When a C atom (in a molecule with no bond to the surface; bonded to 3 H and C) of intact adsorbed BuOH on amorphous SiO₂ with 4.1 OH groups/nm² (coverage 0.69 per nm²) is calculated with PBEsol ΔSCF on r2SCAN+rVV10 geometries (remark: not checked against measurements; one small patch, and a learned potential made the glass; the surface is metastable, as it has a lower form), the core-level C 1s binding-energy shift (relative to C bonded to 3 H and C in gaseous BuOH) is -1.05 eV.